Simulation summary

DFT (r2SCAN) gives As4 Be1 Sn2 Zn1(100) [#121] (t$_{film}$ = 5.8 Å) an electron work function of 4.7 eV.

DFT (r2SCAN) gives Co5 V1(100) [#65] (t$_{film}$ = 8.7 Å) (remark: doubtful) an electron work function of 4.3 eV.

DFT (PBEsol) gives Fe1 Ni5(110) [#123] (t$_{film}$ = 6.9 Å) an electron work function of 4.9 eV.

DFT (PBEsol) predicts that Mo1 Ni5(100) [#65] (t$_{film}$ = 3.6 Å) has an electron work function of 5.0 eV.

DFT (r2SCAN) predicts that the (110) surface of PtAg2Cu3 [Pmmm] (4.4 Å film) (remark: doubtful) has an electron work function of 4.9 eV.

vdW-DF-C09 predicts that Mn2 Si2 Y1(100) [#139] (t$_{film}$ = 7.7 Å) has an electron work function of 4.0 eV.

DFT (r2SCAN) predicts that a film, in (001) orientation, of Rh3 Ti2 (~8 Å thick) has an electron work function of 4.3 eV.

PBEsol+SOC predicts that Ni2 Sn1 Tb2(100) [#127] (t$_{film}$ = 7.2 Å) has an electron work function of 3.0 eV.

r²SCAN+SOC predicts that Ru4 Ta5 W1(101) [#123] (t$_{film}$ = 9.4 Å) has an electron work function of 4.3 eV.

hybrid DFT (HSE06) predicts that Au3 Y4 Zn1(110) [#123] (t$_{film}$ = 12.6 Å) has an electron work function of 3.4 eV.

hybrid DFT (HSE06) predicts that the (100) surface of MgRu2Ge2 [I4/mmm] (6.3 Å film) (remark: doubtful) has an electron work function of 4.5 eV.

PBEsol+SOC predicts that a film, in (001) orientation, of Ce1 Cl1 Te1 (~8 Å thick) has an electron work function of 4.7 eV.